{"compound": "LaMg4Ge3", "space_group": "P4/mmm", "method": "r²SCAN", "remark": "without LO-TO splitting", "highest zone-center phonon frequency [cm-1]": 305}
{"compound": "NbTaK2O6", "space_group": "Imm2", "system": "+2% biaxial strain in the (010) plane, other dimensions held", "experiment": "KTa0.5Nb0.5O3 (alloy): refractive index 2.275 (film, at 488 nm)", "method": "GGA-PBEsol", "lowest optical phonon at the zone centre (negative if imaginary) [cm⁻¹]": 113.4, "mean electronic relative permittivity": 5.156, "long-wavelength refractive index (mean over directions)": 2.271}
{"compound": "Cd3N", "space_group": "P-6m2", "method": "r²SCAN", "lowest optical phonon at the zone centre (negative if imaginary) [cm⁻¹]": 40.95}
{"compound": "Cu2Ga2Se3S", "space_group": "C2", "method": "r²SCAN", "volume [Å³/atom]": 21.0}